Calculated properties

r2SCAN run on PtAl2Te4 [I4/m] finished: volume = 30 Å³ per atom